DFT results

## amorphous silicon boron lithium oxide (B/(Si+B+Li) = 0.28, Li/(Si+B+Li) = 0.11)
r2SCAN+rVV10 results
remark: a learned potential made the glass
ρ: 2.115 g/cm^3
modulus of elasticity: 47.0 GPa
mean coordination of the cations: 3.71
average nearest-neighbor bond length: 1.610 Å
formation energy E_f: -2.81 eV/atom

## amorphous AlLuZrON (34.1 at.% Al, 7.2 at.% Lu, 3.6 at.% Zr, 27.6 at.% O and 27.6 at.% N)
r2SCAN with HSE06's shift results
remark: a learned potential made the glass
calculated Tauc gap: 3.93 eV
refractive index n at λ = 633 nm: 2.029

## amorphous S-Ge (18 at.% Ge, balance S)
r2SCAN with HSE06's shift results
remark: a learned potential made the glass; this method failed a lab check: Tauc gap, between like materials
calculated Tauc gap: 2.39 eV

## amorphous tantalum lanthanum silicon oxide (La/(Ta+La+Si) = 0.35, Si/(Ta+La+Si) = 0.26)
r²SCAN results
remark: a learned potential made the glass
static dielectric constant: 15.3

## amorphous Te-S-Ge (17 at.% S and 8 at.% Ge, balance Te)
r2SCAN with HSE06's shift results
remark: a learned potential made the glass; this method failed a lab check: Tauc gap, between like materials
calculated Tauc gap: 0.589 eV

## amorphous SiAlYBON (22.1 at.% Si, 10.6 at.% Al, 5.7 at.% Y, 2.5 at.% B, 32.5 at.% O and 26.6 at.% N)
r2SCAN+rVV10 results
remark: a learned potential made the glass
ρ: 3.232 g/cm^3
modulus of elasticity: 145 GPa
mean coordination of the cations: 4.35
average nearest-neighbor bond length: 1.863 Å
formation energy E_f: -2.21 eV/atom

## amorphous SiMgON (31.9 at.% Si, 8 at.% Mg, 36.7 at.% O and 23.4 at.% N)
r²SCAN results
remark: a learned potential made the glass
static dielectric constant: 7.30

## amorphous lanthanum zirconium oxide (La0.8Zr0.2O1.6)
r2SCAN+rVV10 results
remark: a learned potential made the glass
ρ: 6.129 g/cm^3
modulus of elasticity: 90.0 GPa
mean coordination of the cations: 6.48
average nearest-neighbor bond length: 2.402 Å
formation energy E_f: -3.69 eV/atom

## amorphous Ge7S50Se43
r²SCAN results
remark: a learned potential made the glass
static dielectric constant: 5.78

## amorphous Ag11Ga11Se78
r2SCAN+rVV10 results
remark: a learned potential made the glass
ρ: 4.966 g/cm^3
modulus of elasticity: 20.9 GPa
average nearest-neighbor bond length: 2.496 Å
formation energy E_f: -0.106 eV/atom

## amorphous Si79Sr14Ba7 oxynitride with 77% N
r²SCAN results
remark: a learned potential made the glass
static dielectric constant: 9.94

## amorphous SiYON (31.4 at.% Si, 7.8 at.% Y, 33.4 at.% O and 27.4 at.% N)
r2SCAN+rVV10 results
remark: a learned potential made the glass
ρ: 3.338 g/cm^3
modulus of elasticity: 132 GPa
mean coordination of the cations: 4.42
average nearest-neighbor bond length: 1.878 Å
formation energy E_f: -2.21 eV/atom

## amorphous zirconium barium oxide (Ba/(Zr+Ba) = 0.44)
r2SCAN with HSE06's shift results
remark: a learned potential made the glass
calculated Tauc gap: 5.10 eV
refractive index n at λ = 633 nm: 1.979

## amorphous hafnium titanium tungsten oxide (Ti/(Hf+Ti+W) = 0.23, W/(Hf+Ti+W) = 0.2)
r2SCAN+rVV10 results
remark: a learned potential made the glass
ρ: 7.345 g/cm^3
modulus of elasticity: 99.1 GPa
mean coordination of the cations: 5.85
average nearest-neighbor bond length: 2.017 Å
formation energy E_f: -3.24 eV/atom

## amorphous Te-Ge-Sn-As (32 at.% Ge, 14 at.% Sn and 11 at.% As, balance Te)
r2SCAN+rVV10 results
remark: a learned potential made the glass
ρ: 5.665 g/cm^3
modulus of elasticity: 30.3 GPa
mean coordination number ⟨r⟩: 3.04
average nearest-neighbor bond length: 2.733 Å
formation energy E_f: 0.0156 eV/atom

## amorphous indium tin silicon oxide (Sn/(In+Sn+Si) = 0.38, Si/(In+Sn+Si) = 0.19)
r²SCAN results
remark: a learned potential made the glass
static dielectric constant: 12.7

## amorphous Se-Te-Ge (39 at.% Te and 22 at.% Ge, balance Se)
r2SCAN with HSE06's shift results
remark: a learned potential made the glass; this method failed a lab check: Tauc gap, between like materials
calculated Tauc gap: 0.992 eV

## amorphous Zr67W33 oxide
r²SCAN results
remark: a learned potential made the glass
static dielectric constant: 18.2

## amorphous tantalum hafnium oxide (Hf/(Ta+Hf) = 0.46)
r2SCAN with HSE06's shift results
remark: a learned potential made the glass
calculated Tauc gap: 4.84 eV
refractive index n at λ = 633 nm: 2.098

## amorphous Si38N27H24C11 at 2.202 g/cm³
r²SCAN results
remark: a learned potential made the glass
static dielectric constant: 6.75

## amorphous hafnium strontium oxide (Hf0.77Sr0.23O1.77)
r2SCAN with HSE06's shift results
remark: a learned potential made the glass
calculated Tauc gap: 5.53 eV
refractive index n at λ = 633 nm: 1.983

## amorphous SiON (40 at.% Si, 19.8 at.% O and 40.2 at.% N)
r2SCAN+rVV10 results
remark: a learned potential made the glass
ρ: 2.831 g/cm^3
modulus of elasticity: 194 GPa
mean coordination of the cations: 3.99
average nearest-neighbor bond length: 1.712 Å
formation energy E_f: -1.59 eV/atom

## amorphous SiAlON (27.8 at.% Si, 13.1 at.% Al, 26.6 at.% O and 32.5 at.% N)
r2SCAN+rVV10 results
remark: a learned potential made the glass
ρ: 2.901 g/cm^3
modulus of elasticity: 180 GPa
mean coordination of the cations: 4.06
average nearest-neighbor bond length: 1.754 Å
formation energy E_f: -1.90 eV/atom

## amorphous tantalum aluminum zinc zirconium oxide (Al/(Ta+Al+Zn+Zr) = 0.16, Zn/(Ta+Al+Zn+Zr) = 0.12, Zr/(Ta+Al+Zn+Zr) = 0.06)
r²SCAN results
remark: a learned potential made the glass
static dielectric constant: 16.0

## amorphous silicon aluminum phosphorus oxide (Al/(Si+Al+P) = 0.36, P/(Si+Al+P) = 0.06)
r²SCAN results
remark: a learned potential made the glass
static dielectric constant: 4.62

## amorphous lanthanum aluminum zirconium oxide (Al/(La+Al+Zr) = 0.41, Zr/(La+Al+Zr) = 0.06)
r2SCAN+rVV10 results
remark: a learned potential made the glass
ρ: 5.214 g/cm^3
modulus of elasticity: 96.3 GPa
mean coordination of the cations: 5.78
average nearest-neighbor bond length: 2.264 Å
formation energy E_f: -3.54 eV/atom

## amorphous aluminum strontium zirconium oxide (Sr/(Al+Sr+Zr) = 0.15, Zr/(Al+Sr+Zr) = 0.11)
r2SCAN+rVV10 results
remark: a learned potential made the glass
ρ: 3.584 g/cm^3
modulus of elasticity: 115 GPa
mean coordination of the cations: 4.97
average nearest-neighbor bond length: 2.011 Å
formation energy E_f: -3.29 eV/atom

## amorphous Si0.721N0.279:H (32 at.% H, ρ = 1.949 g/cm³)
r2SCAN+rVV10 results
remark: a learned potential made the glass
modulus of elasticity: 64.8 GPa
average nearest-neighbor bond length: 2.069 Å
formation energy E_f: -0.225 eV/atom
hydrostatic pressure: -0.47 GPa

## amorphous boron germanium calcium silicon oxide (Ge/(B+Ge+Ca+Si) = 0.24, Ca/(B+Ge+Ca+Si) = 0.21, Si/(B+Ge+Ca+Si) = 0.11)
r²SCAN results
remark: a learned potential made the glass
static dielectric constant: 6.61

## amorphous ITZO (Zn:In:Sn = 41:38:21)
r2SCAN with HSE06's shift results
remark: a learned potential made the glass
refractive index n at λ = 633 nm: 2.119

## amorphous SiAlON (22.9 at.% Si, 16.6 at.% Al, 39.9 at.% O and 20.6 at.% N)
r2SCAN with HSE06's shift results
remark: a learned potential made the glass
calculated Tauc gap: 5.17 eV
refractive index n at λ = 633 nm: 1.751

## amorphous Te-Sb-Se-As (30 at.% Sb, 18 at.% Se and 10 at.% As, balance Te)
r2SCAN with HSE06's shift results
remark: a learned potential made the glass; this method failed a lab check: Tauc gap, between like materials
calculated Tauc gap: 0.752 eV